Calculations on the (001) surface of ZnMnCrS4 in Imma (ending in 2 S over 2 Mn and, on the other side, ending in Zn over Cr2S4) with r2SCAN yield an average surface energy of the two slab faces of 0.63 J m⁻² and an average tensile surface stress (τ11 + τ22)/2 of 0.6 N/m.
With r²SCAN with HSE06 band edges, we obtain for a vacancy on the O sublattice (V_O) in palmierite-type barium orthophosphate (Wyckoff site 18h, x = 0.15, y = 0.85, z = 0.57, growth conditions giving the lowest defect formation energy) (remark: further charges may be stable) an E_form at the VBM (q = +2) of -4.97 eV, an E_form at the VBM (q = +1) of -1.67 eV and an E_form at the VBM (q = 0) of 1.00 eV.
With r2SCAN, we obtain for PtBaGe(111) in P213 (top layer a half-occupied layer of Ba, then Ge) a vacuum work function of 3.20 eV.
Calculations on interstitial Ta (Ta_i) in alpha-silicon nitride (growth conditions giving the lowest defect formation energy) with r²SCAN with HSE06 band edges (remark: further charges may be stable) yield an energy of defect formation with the Fermi level at the gap centre of 6.47 eV.
Calculations on NiFeTi2Sb2(10-11) in R3m (top layer Ti, then Sb and Fe) with r2SCAN yield a vacuum work function of 3.44 eV.
With r²SCAN+rVV10, we obtain for a randomly substituted solid solution of PtxTi1−xSe2 (x = 0.619) in P-3m1 an E_f of -0.73 eV atom⁻¹.
Calculations on a F–N defect pair (F_O–N_O) in monoclinic hafnia in P21/c with PBE0 (remark: F_O–N_O(+6) may not be converged; N_O(+5) may not be converged) yield an association energy (positive means attraction) for (F_O-N_O)•••••• formed from F_O• + N_O••••• of -0.94 eV.
With HSE06, we obtain for CaFe2P4O14(112) in P-1 (top layer O, then O and O, from the bulk band edges) an electron affinity χ of 6.22 eV.
Calculations on an O self-interstitial (O_i) in Bi2BaO6 in P-31m (μi fixed by the host's decomposition phases) with r²SCAN with HSE06 band edges yield an E_form at the VBM (q = +4) of -2.39 eV, an E_form at the VBM (q = +3) of -2.33 eV, an E_form at the VBM (q = +1) of -0.43 eV, an E_form at the VBM (q = 0) of 1.28 eV, an E_form at the VBM (q = -1) of 4.70 eV and an E_form at the VBM (q = -2) of 7.71 eV.
With r2SCAN, we obtain for IrSb2(001) in P21/c (top layer Sb, then Sb and Ir) a γ_surf of 1.09 J m⁻².
Calculations on CrRb3F7(110) in P4/mbm (top layer a half-occupied layer of Rb2F2, then Rb, from the bulk band edges) with r²SCAN+U yield a VBM depth below vacuum of 6.15 eV.
Calculations on stannite CdCu2GeTe4 with r²SCAN+rVV10 yield a density of states at the Fermi level with spin-orbit coupling of 0.007 per eV per atom.